DFT results

r2SCAN predicts that AuFr (Cmcm, no. 63) has an Im ε_inter at ħω = 3 eV of 4.9 and an Im ε_inter at ħω = 5 eV of 4.0.
r2SCAN gives Y4Ni4Ga (C2/m) an Im ε_inter at ħω = 0.5 eV of 84, an Im ε_inter at ħω = 0.75 eV of 56, an Im ε_inter at ħω = 1 eV of 37, an Im ε_inter at ħω = 1.25 eV of 24, an Im ε_inter at ħω = 1.5 eV of 20 and an Im ε_inter at ħω = 2 eV of 18.